First-principles data

Formula  Case  Method  Remark  Result
amorphous InGaO_x (In/Ga = 1/5)  O atom (bonded to 3 Ga; 3.11 Å from the defect) at an O vacancy holding one H (charge -1; as H on metal; the missing O was bonded to 1 In and 2 Ga; nearest metals Ga at 1.3 Å, Ga at 2.0 Å, In at 2.2 Å, Ga at 3.5 Å and Ga at 3.6 Å)  HSE06 on r2SCAN geometries  such values missed their lab check; a learned potential made the glass; metals trap two of the electrons, and in HSE06 such forms are almost never as stable as charge +1  ¹⁷O QCC (C_Q) 5.58 MHz
amorphous InZnO_x (In/Zn = 2/1)  O atom (bonded to 3 In and 1 Zn at 2.00 to 2.30 Å), pristine structure from quench run 8  r2SCAN meta-GGA  such values missed their lab check; a learned potential made the glass  ¹⁷O QCC (C_Q) 1.83 MHz; η_Q 0.88
amorphous oxide with a metal composition of In:Ga:Zn = 3:1:1  O atom (bonded to 3 In and 1 Ga at 1.93 to 2.30 Å), pristine structure from quench run 5  r2SCAN meta-GGA  such values missed their lab check; a learned potential made the glass  ¹⁷O QCC (C_Q) 1.74 MHz; η_Q 0.78
amorphous GaZnO_x (Ga/Zn = 1/2)  O atom (bonded to 4 Zn; 3.45 Å from the defect) at interstitial H (charge -1; as H on metal; nearest metals Ga at 1.6 Å, Zn at 2.9 Å, Zn at 3.1 Å, Ga at 3.2 Å and Zn at 3.4 Å)  HSE06 on r2SCAN geometries  such values missed their lab check; a learned potential made the glass; usually not the lowest form at this charge  ¹⁷O QCC (C_Q) -1.49 MHz
InGaZnO4 (amorphous, quench rate = 3 K/ps)  O atom (bonded to 1 In, 1 Ga and 2 Zn; 3.80 Å from the defect) at an O vacancy (charge +2; the missing O was bonded to 3 Ga; nearest metals Ga at 1.6 Å, Ga at 2.1 Å, Ga at 2.7 Å, Ga at 2.7 Å and In at 3.2 Å)  LAK on r2SCAN geometries  such values missed their lab check; a learned potential made the glass; includes a lasting rearrangement of the glass  ¹⁷O QCC (C_Q) -2.97 MHz
amorphous InGaO_x (In/Ga = 1/1)  O atom (bonded to 2 In and 1 Ga at 1.82 to 2.10 Å), pristine structure from quench run 8  HSE06 on r2SCAN geometries  such values missed their lab check; a learned potential made the glass  ¹⁷O QCC (C_Q) 4.90 MHz
amorphous oxide with a metal composition of In:Ga:Zn = 3:1:2  O atom (bonded to 2 In, 1 Ga and 1 Zn; 3.30 Å from the defect) at an O vacancy with one H 3.3 Å away (charge -1; as H on metal; the missing O was bonded to 3 In and 1 Zn; the metals nearest to the vacant site are In at 1.7 Å, In at 2.1 Å, In at 2.5 Å, In at 2.7 Å and Zn at 3.7 Å)  r2SCAN meta-GGA  such values missed their lab check; a learned potential made the glass; it may ionize in a larger cell; metals trap two of the electrons, and in HSE06 such forms are almost never as stable as charge +1  ¹⁷O QCC (C_Q) 3.18 MHz; η_Q 0.63
amorphous oxide with a metal composition of In:Ga:Zn = 1:4:1  O atom (bonded to 2 Ga and 1 Zn; 3.07 Å from the defect) at interstitial H (charge -1; as a hydroxyl; nearest metals Zn at 2.3 Å, Ga at 2.3 Å, In at 2.5 Å, Ga at 2.8 Å and Ga at 3.0 Å)  HSE06 on r2SCAN geometries  such values missed their lab check; a learned potential made the glass; metals trap two of the electrons, and in HSE06 such forms are almost never as stable as charge +1  ¹⁷O QCC (C_Q) 6.45 MHz
amorphous In-Ga-Zn oxide (In:Ga:Zn = 2:3:1)  O atom (bonded to 1 In and 2 Ga at 1.82 to 2.36 Å), defect-free, quenched sample 3  r2SCAN meta-GGA  such values missed their lab check; a learned potential made the glass  ¹⁷O QCC (C_Q) 4.40 MHz; η_Q 0.35
amorphous oxide with a metal composition of In:Ga:Zn = 2:1:1  O atom (bonded to 1 In and 2 Ga; 3.89 Å from the defect) at an O vacancy holding one H (charge -1; as H on metal; the missing O was bonded to 1 In, 1 Ga and 1 Zn; nearest metals Ga at 1.5 Å, In at 1.9 Å, Zn at 2.4 Å, Ga at 3.4 Å and Ga at 3.6 Å)  r2SCAN meta-GGA  such values missed their lab check; a learned potential made the glass; it may ionize in a larger cell; metals trap two of the electrons, and in HSE06 such forms are almost never as stable as charge +1  ¹⁷O QCC (C_Q) 5.13 MHz; η_Q 0.18
amorphous oxide with a metal composition of In:Ga:Zn = 1:3:2  O atom (bonded to 3 Ga at 1.79 to 2.02 Å), pristine structure from quench run 6  r2SCAN meta-GGA  such values missed their lab check; a learned potential made the glass  ¹⁷O QCC (C_Q) 6.41 MHz; η_Q 0.27
amorphous InGaO_x (In/Ga = 2/1)  O atom (bonded to 3 In; 3.73 Å from the defect) at interstitial H (charge +1; as a hydroxyl; nearest metals In at 2.3 Å, In at 2.5 Å, In at 2.8 Å, In at 2.8 Å and In at 2.8 Å)  HSE06 on r2SCAN geometries  such values missed their lab check; a learned potential made the glass; the sign means little, as η is near 1  ¹⁷O QCC (C_Q) 4.71 MHz
amorphous oxide with a metal composition of In:Ga:Zn = 2:1:3  O atom (bonded to 1 In and 3 Zn at 1.99 to 2.16 Å), pristine structure from quench run 6  HSE06 on r2SCAN geometries  such values missed their lab check; a learned potential made the glass  ¹⁷O QCC (C_Q) 3.03 MHz
amorphous InZnO_x (In/Zn = 1/2)  O atom (bonded to 2 In and 1 Zn at 1.89 to 2.09 Å), pristine structure from quench run 5  HSE06 on r2SCAN geometries  such values missed their lab check; a learned potential made the glass  ¹⁷O QCC (C_Q) 4.88 MHz
amorphous oxide with a metal composition of In:Ga:Zn = 3:2:1  O atom (bonded to 1 In, 1 Ga and 2 Zn at 1.83 to 2.29 Å), pristine structure from quench run 3  HSE06 on r2SCAN geometries  such values missed their lab check; a learned potential made the glass  ¹⁷O QCC (C_Q) -2.69 MHz
amorphous Ga-Zn oxide (Ga:Zn = 1:5)  O atom (bonded to 1 Ga and 2 Zn; 3.69 Å from the defect) at an O vacancy holding one H (charge +1; as H on metal; the missing O was bonded to 5 Zn; nearest metals Zn at 1.9 Å, Zn at 2.3 Å, Zn at 2.3 Å, Zn at 2.4 Å and Zn at 2.7 Å)  r2SCAN meta-GGA  such values missed their lab check; a learned potential made the glass  ¹⁷O QCC (C_Q) 4.46 MHz; η_Q 0.30
amorphous InGaO_x (In/Ga = 1/2)  O atom (bonded to 2 In and 1 Ga at 1.84 to 2.16 Å), pristine structure from quench run 7  HSE06 on r2SCAN geometries  such values missed their lab check; a learned potential made the glass  ¹⁷O QCC (C_Q) 5.98 MHz
amorphous GaZnO_x (Ga/Zn = 1/1)  O atom (bonded to 2 Ga and 1 Zn; 3.62 Å from the defect) at an O vacancy (charge 0; the missing O was bonded to 3 Ga; nearest metals Ga at 1.6 Å, Ga at 1.7 Å, Ga at 2.4 Å, Zn at 3.0 Å and Zn at 3.4 Å)  r2SCAN meta-GGA  such values missed their lab check; a learned potential made the glass  ¹⁷O QCC (C_Q) -3.25 MHz; η_Q 0.17
amorphous oxide with a metal composition of In:Ga:Zn = 1:2:1  O atom (bonded to 1 In and 2 Ga; 3.01 Å from the defect) at an O vacancy holding one H (charge +1; as H on metal; the missing O was bonded to 1 In, 1 Ga and 1 Zn; nearest metals Zn at 2.0 Å, Ga at 2.0 Å, In at 2.9 Å, Ga at 3.1 Å and Ga at 3.2 Å)  r2SCAN meta-GGA  such values missed their lab check; a learned potential made the glass  ¹⁷O QCC (C_Q) 6.00 MHz; η_Q 0.15
amorphous In-Ga-Zn oxide (In:Ga:Zn = 1:3:6)  O atom (bonded to 2 Ga and 2 Zn; 3.52 Å from the defect) at an O vacancy holding two H (charge +2; as one H on metal and a hydroxyl; the missing O was bonded to 1 Ga and 3 Zn; nearest metals Ga at 1.6 Å, Zn at 2.1 Å, Zn at 2.1 Å, Zn at 2.6 Å and In at 3.4 Å)  HSE06 on r2SCAN geometries  such values missed their lab check; a learned potential made the glass  ¹⁷O QCC (C_Q) -2.47 MHz
amorphous GaZnO_x (Ga/Zn = 2/1)  O atom (bonded to 3 Ga; 2.70 Å from the defect) at an O vacancy holding two H (charge +2; as one H on metal and a hydroxyl; the missing O was bonded to 2 Ga and 1 Zn; nearest metals Zn at 1.7 Å, Ga at 1.8 Å, Ga at 3.1 Å, Ga at 3.3 Å and Ga at 3.3 Å)  r2SCAN meta-GGA  such values missed their lab check; a learned potential made the glass; includes a lasting rearrangement of the glass  ¹⁷O QCC (C_Q) 6.31 MHz; η_Q 0.34
amorphous In-Zn oxide (In:Zn = 1:1)  O atom (bonded to 2 In and 2 Zn at 1.96 to 2.23 Å), defect-free, quenched sample 7  r2SCAN meta-GGA  such values missed their lab check; a learned potential made the glass  ¹⁷O QCC (C_Q) 4.79 MHz; η_Q 0.41
amorphous In-Ga oxide (In:Ga = 3:1)  O atom (bonded to 2 In and 1 Ga at 1.85 to 2.22 Å), defect-free, quenched sample 5  HSE06 on r2SCAN geometries  such values missed their lab check; a learned potential made the glass  ¹⁷O QCC (C_Q) 5.91 MHz
amorphous Ga2O3  O atom (bonded to 3 Ga; 3.91 Å from the defect) at interstitial H (charge +1; as a hydroxyl; nearest metals Ga at 2.4 Å, Ga at 2.4 Å, Ga at 2.6 Å, Ga at 2.7 Å and Ga at 3.4 Å)  HSE06 on r2SCAN geometries  such values missed their lab check; a learned potential made the glass  ¹⁷O QCC (C_Q) 5.77 MHz